Calculated properties

reaction 1/2 [RhCl(PF3)2]2(g) + 1/4 [AlH(CH3)2]2(g) → Rh(s) + 1/2 Al(CH3)Cl2(g) + 2 PF3(g) + 1/2 CH4(g) | ωB97M(2) with measured sublimation enthalpies (remark: the same calculation in ωB97M-V missed its lab check) | reaction enthalpy at 298 K: -0.08 eV
the reaction Ru(EtCp)(dmpd)(g) + 29/3 O3(g) → Ru(s) + 14 CO2(g) + 9 H2(g) + H2O(g), dmpd: 2,4-dimethylpentadienyl | ωB97M(2) with measured sublimation enthalpies (remark: the same calculation in ωB97M-V missed its lab check) | reaction enthalpy at 298 K: -77.32 eV
reaction Mo(CH2CHCH2)Cp(CO)2(g) + 7 H2(g) → Mo(s) + CH2CCH2(g) + 2 CO(g) + 5 CH4(g) | ωB97M(2) with measured sublimation enthalpies (remark: the same calculation in ωB97M-V missed its lab check) | reaction enthalpy at 298 K: -2.60 eV
reaction Ni(tmeda)Cl2(g) + 8/3 SiH3N(CH3)2(g) → NiSi2(s) + tmeda(g) + 2/3 SiHCl3(g) + 8/3 HN(CH3)2(g) + 7/3 H2(g), tmeda: tetramethylethylenediamine | CCSD(T) with measured sublimation enthalpies and rev-vdW-DF2's formation energy of the solid | reaction enthalpy at 298 K: -0.80 eV
reaction 1/4 [CuCl]4(g) + SiH(CH3)3(g) → Cu(s) + SiCl(CH3)3(g) + 1/2 H2(g) | ωB97M(2) with measured sublimation enthalpies (remark: the same calculation in ωB97M-V missed its lab check) | reaction enthalpy at 298 K: -0.82 eV
reaction MoO2Br2(g) + 3/2 Si2Cl6(g) + 13/2 H2(g) → MoSi2(s) + SiBr2(g) + 9 HCl(g) + 2 H2O(g) | CCSD(T) with measured sublimation enthalpies and rev-vdW-DF2's formation energy of the solid | reaction enthalpy at 298 K: 4.40 eV
W(C6H6)2/(CH3)2NNH2 process for W, W(C6H6)2(g) + 6 (CH3)2NNH2(g) → W(s) + 6 CH3NCH2(g) + 6 HCN(g) + 6 CH4(g) | ωB97M(2) with measured sublimation enthalpies (remark: the same calculation in ωB97M-V missed its lab check) | reaction enthalpy at 298 K: 0.34 eV
reaction Ir(acac)(CO)2(g) + 27/4 O2(g) → Ir(s) + 7 CO2(g) + 7/2 H2O(g), acac: acetylacetonate | CCSD(T) with measured sublimation enthalpies | reaction enthalpy at 298 K: -30.07 eV